First-principles data

Crystal, Symmetry, Functional, N(E_F) with SOC [per eV per atom]
orthorhombic In3 Ir1 Pd2, #65, r2SCAN, 0.43
monoclinic Mn2 Pd6 Sb1, #12, r2SCAN, 0.56
LaIr2GaP, P4/nmm, r2SCAN, 0.54
tetragonal Al6 Au1 Ni1 Y2, #99, r2SCAN, 0.35